Simulation summary

| Compound | Symmetry | System | Method | Mean NN distance [Å] | Vertical distance between the film's topmost and bottommost nuclei [Å] | Smallest interatomic separation [Å] |
|---|---|---|---|---|---|---|
| (010)-oriented monoclinic AlCo2CuPt4 surface | Cm, No. 8 | 4.1 Å thick film | r2SCAN | 2.516 | 2.912 | 2.339 |
| (10-10)-oriented hexagonal MgNi surface | P63/mmc, No. 194 | 4.3 Å thick film | r2SCAN | 2.427 | 3.034 | 2.216 |
| (100)-oriented tetragonal CoLa4Te2 surface | I4/mmm, No. 139 | 4.8 Å thick film | r2SCAN | 2.832 | 3.482 | 2.497 |
| (11-20)-oriented hexagonal GeRhTi surface | P63/mmc, No. 194 | 8.6 Å thick film | r2SCAN | 2.535 | 6.847 | 2.441 |